formula & symmetry & functional & result \\
\hline
RuPd$_4$ & I4/m & r2SCAN meta-GGA & formation energy from the elements 0.11 eV/atom \\
Ca8Bi4H2O & I4/mmm & r2SCAN with spin–orbit coupling & spin splitting ΔE$_{VB}$ 0.00 meV; valence-band spin-splitting strength α$_v$ 0.00 eV Å; conduction-band spin splitting 0.00 meV; conduction band spin splitting parameter α$_c$ 0.00 eV Å \\
UPb3 & Pm-3m & r2SCAN meta-GGA & total DOS at the Fermi energy calculated with SOC 0.65 per eV per atom \\
CaLaGa$_2$ & Amm2 & r2SCAN meta-GGA & absolute value of eQV_zz/h at the lanthanum nucleus 6.45 MHz; maximum lanthanum nuclear quadrupole resonance (NQR) frequency 1.37 MHz \\